{"formula": "rhombohedral VY3O6", "sg": "R-3, No. 148", "xc": "r2SCAN+U", "crystallographic density Dx [g/cm³]": 5.05, "formation energy ΔEcp relative to the most competing phases [meV/atom]": 22}
{"formula": "SiOS", "sg": "P212121", "xc": "r2SCAN+D4", "crystallographic density Dx [g/cm³]": 2.42, "formation energy ΔEcp relative to the most competing phases [meV/atom]": 85}
{"formula": "orthorhombic Be2SiS4", "sg": "Pmn2_1, No. 31", "xc": "r2SCAN", "E_f [eV per atom]": -0.97}
{"formula": "Sb5Te4", "sg": "P-3m1", "xc": "r2SCAN", "vF (rms) [10⁵ m/s]": 7.97, "unscreened plasma frequency along a [eV]": 5.21, "plasma frequency ωp along b [eV]": 5.21, "Drude plasma frequency for E ∥ c [eV]": 3.66}
{"formula": "orthorhombic Sn3TiO8", "sg": "Immm, No. 71", "xc": "r2SCAN", "shear elastic modulus [GPa]": 101, "tensile modulus [GPa]": 263}
{"formula": "tetragonal HfSiTe", "sg": "P4/nmm, No. 129", "xc": "r2SCAN+rVV10", "shear elastic modulus [GPa]": 43, "tensile modulus [GPa]": 102}
{"formula": "CaCd3Ti2Sn2O12", "sg": "P1", "case": "(11-2) surface", "xc": "r2SCAN", "surface energy γ [J m⁻²]": 1.22}
{"formula": "monoclinic Zn4BiSb7O16", "sg": "Pm, No. 6", "xc": "r2SCAN+rVV10", "E_f [eV per atom]": -1.51}
{"formula": "trigonal TaKO2F", "sg": "P3_121, No. 152", "xc": "r2SCAN", "volume per atom [Å³/atom]": 13.5}
{"formula": "tetragonal ReW(112) surface", "sg": "P4/nmm, No. 129", "xc": "r2SCAN", "work function φ [eV]": 4.23}
{"formula": "ilmenite-type ZnSiO3", "sg": "R-3, No. 148", "xc": "HSE06", "calculated lowest direct bandgap [eV]": 6.15, "crystallographic density Dx [g/cm³]": 5.24, "formation energy ΔEcp relative to the most competing phases [meV/atom]": 142, "experimental value": "density 5.253 g/cm³ (ilmenite, X-ray density, powder X-ray diffraction)"}
{"formula": "cubic Mo2BiNaO6", "sg": "Fm-3m, No. 225", "xc": "r2SCAN", "crystallographic density Dx [g/cm³]": 7.04, "formation energy ΔEcp relative to the most competing phases [meV/atom]": 234, "E_coh per atom [eV per atom]": 4.91, "electronic density of states at the Fermi level N(EF) [per eV per atom]": 0.46}
{"formula": "hexagonal TaO2Br", "sg": "P6/mmm, No. 191", "xc": "r2SCAN", "calculated lowest direct bandgap [eV]": 2.20}
{"formula": "orthorhombic BiCu2O6P", "sg": "Pnma, No. 62", "case": "element: O", "xc": "r2SCAN", "average screening-induced shift of the oxygen 1s level [eV]": 1.58}
{"formula": "tetragonal Al2CuAgTe4", "sg": "I-42m, No. 121", "case": "temperature: 300, mass of: Te, mass: 79.0", "xc": "Boltzmann equation in r2SCAN, with Te's mass set to 79", "share of κ_lat due to interband phonon tunnelling at 300 K (r2SCAN, Boltzmann equation, mass substitution on one element) [%]": 2.00, "Γ_4ph/Γ_total of heat-carrying phonons at 300 K (r2SCAN, BTE, mass of one element changed) [%]": 19.0, "κ-weighted median phonon MFP at 300 K with mass substitution on one element (Boltzmann transport, r2SCAN meta-GGA) [nm]": 86.0, "a-axis lattice thermal conductivity κ_lat at 300 K with mass substitution on one element (r2SCAN, phonon BTE) [W/(m K)]": 4.05, "κl,b (300 K, BTE, r2SCAN, mass substitution on one element) [W/(m K)]": 4.05, "κL along c at 300 K (r2SCAN BTE, mass of one atomic species changed) [W/(m K)]": 2.87}
{"formula": "triclinic SnSO4", "sg": "P-1, No. 2", "xc": "r2SCAN+rVV10", "shear elastic modulus [GPa]": 14, "tensile modulus [GPa]": 37}